Simulation summary

Q: What does DFT (r2SCAN) give for Al2Ag4Mg (R-3m, no. 166)?
A: The free-carrier plasma energy without interband screening is 6.78 eV, the unscreened plasma energy (minimum over polarisation directions) is 6.09 eV, the lowest plasmon excitation energy is 8.30 eV, the negative of the ratio of the real to the imaginary part of the permittivity at 633 nm is 0.76, the fraction of incident sunlight absorbed by an opaque specimen is 25 % and the VLT (10 nm film) is 24 %.

Task: estimate the DFT (r2SCAN) result for PtIrRuTa (Pmmm, no. 47).
Answer: free-carrier plasma energy without interband screening 5.34 eV, unscreened plasma energy (minimum over polarisation directions) 4.83 eV, lowest plasmon excitation energy 14.21 eV, fraction of incident sunlight absorbed by an opaque specimen 41 %, VLT (10 nm film) 9 % and width of the hyperbolic frequency range 0.00 eV